Calculated properties

* gaseous ScMe3, name: trimethylscandium: ωB97X-D3(BJ) Hirshfeld charge of the scandium atom 0.80 e, Hirshfeld charge per methyl ligand -0.27 e
* clean (110) facet of W, reaction Ta(NMe2)5 → Ta(NMe2)4* + NMe2* (Ta(NMe2)5 = pentakis(dimethylamido)tantalum) at a full inhibitor layer of bis(dimethylamino)dimethylsilane (bound by SiMe2(NMe2)2 → SiC4H12N* + C2H6N*; 1.3 per nm²), 1.48 nm² cell: rev-vdW-DF2//r2SCAN+rVV10 (remark: not checked against measurements; the inhibitors move aside, over an unknown barrier) energy of the transition state with respect to the separated reactants 2.58 eV, barrier height measured from the adsorbed state 3.20 eV, ΔE‡ shift of the TS level by the inhibitor (inhibited − uninhibited, best site on each) 4.62 eV
* gas-phase dissociative electron attachment e⁻ + (SiMeCl2)2 → CH3SiCl2SiCl2⁻ + CH3, parent molecule: 1,1,2,2-tetrachloro-1,2-dimethyldisilane: CCSD(T)//ωB97X-D3(BJ) (remark: not checked against measurements) thermodynamic threshold (T = 0 K) 0.96 eV
* monoclinic zirconia (space group P2₁/c), Al(Zr) defect, charge 0, spin 1/2, about C1 symmetry, nucleus: O with 3 Zr at 2.05 to 2.20 Å, 2.77 Å from the atom with the most spin: PBEsol on HSE06 geometries (remark: a lower, rearranged state exists; the sign means little, as η is near 1) ¹⁷O nuclear quadrupole coupling e²Qq/h 0.96 MHz
* wurtzite-type AlN with gallium substituted on 66.7% of the cation sites, stress-free, one quasi-random Ga32Al16N48 cell, single domain: r²SCAN (remark: the same calculation in r2SCAN+rVV10 missed its lab check) piezoelectric charge constant d33 3.0 pm/V, piezoelectric charge constant d31 -1.5 pm/V, piezoelectric charge constant d15 -2.9 pm/V, d33,f (clamped film, along c) 2.26 pm/V
* gaseous TaCl4(O2CH), name: tetrachloro(formato)tantalum: ωB97M-V without VV10//ωB97X-D3(BJ) μ 1.81 D
* gas-phase dissociative electron attachment e⁻ + GeHEt → GeEt + H⁻: ωB97M-V//ωB97X-D3(BJ) (remark: not checked against measurements) thermodynamic threshold (T = 0 K) 2.14 eV
* sapphire (alumina), Ni(Al) defect, charge +1, no free-carrier scattering, 1e20 defects/cm³, averaged over directions: r2SCAN + T-matrix and Boltzmann transport (remark: this method missed its lab check on dopants that give free carriers) phonon thermal conductivity at 300 K with the defect's mass mismatch but unchanged force constants 36.0 W/(m·K)